DFT results

crystal  symmetry  system  method  remark  result
tetragonal tungsten disilicide  I4/mmm  free-standing 1.36 nm thick (110) film, 6 atomic layers  r2SCAN  -  relaxed d_1,2 (top layer = 1) 2.250 Å; relaxed d_2,3 (top layer = 1) 2.278 Å; relaxed d_3,4 (top layer = 1) 2.269 Å
cubic nickel monoaluminide  Pm3̄m  free-standing 1.82 nm thick (110) film, 9 atomic layers, with 8.6 N atoms/nm² adsorbed in an ordered layer on the top face  r2SCAN  the adsorbed layer is unstable against desorbing as molecules  relaxed d_1,2 (top layer = 1) 2.107 Å; relaxed d_2,3 (top layer = 1) 2.031 Å; relaxed d_3,4 (top layer = 1) 2.020 Å
cubic cobalt disilicide  Fm3̄m  free-standing 0.75 nm thick (110) film, 4 atomic layers, with 5 N atoms/nm² adsorbed in an ordered layer on the top face  r2SCAN  -  relaxed d_1,2 (top layer = 1) 1.887 Å; relaxed d_2,3 (top layer = 1) 1.869 Å; relaxed d_3,4 (top layer = 1) 1.841 Å
Rh  Fm-3m  free-standing 2.29 nm thick (110) film, 17 atomic layers  r2SCAN  magnetic here, unlike the bulk, perhaps spuriously  relaxed d_1,2 (top layer = 1) 1.197 Å; relaxed d_2,3 (top layer = 1) 1.394 Å; relaxed d_3,4 (top layer = 1) 1.351 Å
cubic IrAl  Pm3̄m  free-standing 1.95 nm thick (100) film, 13 atomic layers, both faces Al-terminated  r2SCAN  the relaxation wasn't fully converged; magnetic here, unlike the bulk, perhaps spuriously  relaxed d_1,2 (top layer = 1) 1.480 Å; relaxed d_2,3 (top layer = 1) 1.544 Å; relaxed d_3,4 (top layer = 1) 1.520 Å
hexagonal tantalum nitride  P6̄m2  free-standing 0.73 nm thick (11-20) film, 5 atomic layers  r2SCAN  magnetic here, unlike the bulk, perhaps spuriously  relaxed d_1,2 (top layer = 1) 1.334 Å; relaxed d_2,3 (top layer = 1) 1.492 Å; relaxed d_3,4 (top layer = 1) 1.493 Å
cubic ruthenium aluminide  Pm3̄m  free-standing 1.04 nm thick (100) film, 7 atomic layers, both faces Al-terminated, with 5.6 O atoms/nm² adsorbed in an ordered layer on the top face  r2SCAN  -  relaxed d_1,2 (top layer = 1) 1.397 Å; relaxed d_2,3 (top layer = 1) 1.518 Å; relaxed d_3,4 (top layer = 1) 1.469 Å
tetragonal tantalum arsenide  I4₁md  free-standing 0.45 nm thick (112) film, 4 atomic layers, unlike faces with the top one Ta-terminated  r2SCAN  -  relaxed interlayer spacing d_1,2 (layers numbered from the top, negative as they have exchanged places) -0.474 Å; relaxed d_2,3 (top layer = 1) 1.951 Å; relaxed d_3,4 (top layer = 1) 1.053 Å
Au  Fm-3m  free-standing 0.44 nm thick (110) film, 3 atomic layers  r2SCAN  -  relaxed d_1,2 (top layer = 1) 1.397 Å; relaxed d_2,3 (top layer = 1) 1.397 Å
cubic tantalum  Im3̄m  free-standing 0.5 nm thick (100) film, 3 atomic layers  r2SCAN  -  relaxed d_1,2 (top layer = 1) 1.424 Å; relaxed d_2,3 (top layer = 1) 1.424 Å
cubic trimolybdenum silicide  Pm3̄n  free-standing 0.78 nm thick (110) film, 9 atomic layers, both faces Si-terminated  r2SCAN  -  relaxed d_1,2 (top layer = 1) 0.557 Å; relaxed d_2,3 (top layer = 1) 0.921 Å; relaxed d_3,4 (top layer = 1) 0.882 Å
Mo  Im-3m  free-standing 1.82 nm thick (111) film, 20 atomic layers  r2SCAN  -  relaxed d_1,2 (top layer = 1) 0.728 Å; relaxed d_2,3 (top layer = 1) 0.702 Å; relaxed d_3,4 (top layer = 1) 1.025 Å
Mo2N  I41/amd  free-standing 0.43 nm thick (100) film, 2 atomic layers  r2SCAN  -  relaxed d_1,2 (top layer = 1) 2.048 Å
orthorhombic dinickel silicide  Pnma  free-standing 0.35 nm thick (001) film, 6 atomic layers, both faces Ni-terminated and cut 0.64 Å above the next Si layer  r2SCAN  -  relaxed d_1,2 (top layer = 1) 0.328 Å; relaxed d_2,3 (top layer = 1) 0.651 Å; relaxed d_3,4 (top layer = 1) 0.503 Å
cubic niobium  Im3̄m  free-standing 0.67 nm thick (111) film, 7 atomic layers  r2SCAN  magnetic here, unlike the bulk, perhaps spuriously  relaxed d_1,2 (top layer = 1) 0.689 Å; relaxed d_2,3 (top layer = 1) 0.847 Å; relaxed d_3,4 (top layer = 1) 1.011 Å
TiAl  P4/mmm  free-standing 1.02 nm thick (001) film, indices of the four-atom cell, 5 atomic layers, both faces Al-terminated  r2SCAN  -  relaxed d_1,2 (top layer = 1) 1.872 Å; relaxed d_2,3 (top layer = 1) 2.052 Å; relaxed d_3,4 (top layer = 1) 2.052 Å
tetragonal copper dialuminide  I4/mcm  free-standing 3.11 nm thick (110) film, 29 atomic layers, both faces Al-terminated and cut 1.35 Å above the next Al layer  r2SCAN  -  relaxed d_1,2 (top layer = 1) 1.244 Å; relaxed d_2,3 (top layer = 1) 0.898 Å; relaxed d_3,4 (top layer = 1) 0.704 Å
hexagonal molybdenum phosphide  P6̄m2  free-standing 0.8 nm thick (0001) film, 5 atomic layers, both faces Mo-terminated, with 5.5 F atoms/nm² adsorbed in an ordered layer on the top face  r2SCAN  -  relaxed d_1,2 (top layer = 1) 1.438 Å; relaxed d_2,3 (top layer = 1) 1.645 Å; relaxed d_3,4 (top layer = 1) 1.669 Å
cubic titanium nitride  Fm3̄m  free-standing 1.48 nm thick (100) film, 7 atomic layers  r2SCAN  -  relaxed d_1,2 (top layer = 1) 2.092 Å; relaxed d_2,3 (top layer = 1) 2.121 Å; relaxed d_3,4 (top layer = 1) 2.121 Å
orthorhombic nickel monosilicide  Pnma  free-standing 1.17 nm thick (010) film, 7 atomic layers, with 3.5 O atoms/nm² adsorbed in an ordered layer on the top face  r2SCAN  -  relaxed d_1,2 (top layer = 1) 1.584 Å; relaxed d_2,3 (top layer = 1) 1.654 Å; relaxed d_3,4 (top layer = 1) 1.650 Å
cubic iridium  Fm3̄m  free-standing 1.11 nm thick (111) film, 5 atomic layers, with 7.8 H atoms/nm² adsorbed in an ordered layer on the top face  r2SCAN  -  relaxed d_1,2 (top layer = 1) 2.196 Å; relaxed d_2,3 (top layer = 1) 2.231 Å; relaxed d_3,4 (top layer = 1) 2.217 Å
Ag  Fm-3m  free-standing 3.08 nm thick (100) film, 15 atomic layers  r2SCAN  -  relaxed d_1,2 (top layer = 1) 2.009 Å; relaxed d_2,3 (top layer = 1) 2.057 Å; relaxed d_3,4 (top layer = 1) 2.057 Å
cubic cobalt monosilicide  P2₁3  free-standing 0.51 nm thick (111) film, 8 atomic layers, unlike faces with the top one Co-terminated and cut 0.71 Å above the next Si layer  r2SCAN  magnetic here, unlike the bulk, perhaps spuriously  relaxed d_1,2 (top layer = 1) 0.551 Å; relaxed d_2,3 (top layer = 1) 0.727 Å; relaxed d_3,4 (top layer = 1) 0.839 Å
cubic Mo₃Al  Pm3̄n  free-standing 0.68 nm thick (100) film, 5 atomic layers, both faces Al/Mo-terminated  r2SCAN  magnetic here, unlike the bulk, perhaps spuriously  relaxed d_1,2 (top layer = 1) 1.064 Å; relaxed d_2,3 (top layer = 1) 1.313 Å; relaxed d_3,4 (top layer = 1) 1.313 Å
cubic copper  Fm3̄m  free-standing 0.25 nm thick (110) film, 2 atomic layers  r2SCAN  -  relaxed d_1,2 (top layer = 1) 0.838 Å
Al3Sc  Pm-3m  free-standing 3.07 nm thick (111) film, 13 atomic layers, with 3.5 H atoms/nm² adsorbed in an ordered layer on the top face  r2SCAN  -  relaxed d_1,2 (top layer = 1) 2.414 Å; relaxed d_2,3 (top layer = 1) 2.387 Å; relaxed d_3,4 (top layer = 1) 2.362 Å
orthorhombic titanium disilicide  Cmcm  free-standing 0.9 nm thick (010) film, 6 atomic layers, both faces Si-terminated and cut 1.99 Å above the next Ti layer  r2SCAN  -  relaxed d_1,2 (top layer = 1) 2.064 Å; relaxed d_2,3 (top layer = 1) 0.525 Å; relaxed d_3,4 (top layer = 1) 1.660 Å
tetragonal niobium phosphide  I4₁md  free-standing 0.44 nm thick (112) film, 4 atomic layers, unlike faces with the top one Nb-terminated  r2SCAN  -  relaxed interlayer spacing d_1,2 (layers numbered from the top, negative as they have exchanged places) -0.298 Å; relaxed d_2,3 (top layer = 1) 1.866 Å; relaxed d_3,4 (top layer = 1) 0.869 Å
cubic nickel disilicide  Fm3̄m  free-standing 1.26 nm thick (100) film, 9 atomic layers, both faces Si-terminated  r2SCAN  -  relaxed d_1,2 (top layer = 1) 1.489 Å; relaxed d_2,3 (top layer = 1) 1.244 Å; relaxed d_3,4 (top layer = 1) 1.342 Å
hexagonal ruthenium  P6₃/mmc  free-standing 0.7 nm thick (10-10) film, 6 atomic layers, both faces Ru-terminated and cut 0.78 Å above the next layer, with 8.7 H atoms/nm² adsorbed in an ordered layer on the top face  r2SCAN  magnetic here, unlike the bulk, perhaps spuriously  relaxed d_1,2 (top layer = 1) 0.731 Å; relaxed d_2,3 (top layer = 1) 1.598 Å; relaxed d_3,4 (top layer = 1) 0.712 Å
cubic aluminum  Fm3̄m  free-standing 1.15 nm thick (111) film, 5 atomic layers  r2SCAN  -  relaxed d_1,2 (top layer = 1) 2.341 Å; relaxed d_2,3 (top layer = 1) 2.321 Å; relaxed d_3,4 (top layer = 1) 2.321 Å
tetragonal molybdenum disilicide  I4/mmm  free-standing 1.13 nm thick (110) film, 5 atomic layers, with 5.6 F atoms/nm² adsorbed in an ordered layer on the top face  r2SCAN  -  relaxed d_1,2 (top layer = 1) 2.281 Å; relaxed d_2,3 (top layer = 1) 2.266 Å; relaxed d_3,4 (top layer = 1) 2.272 Å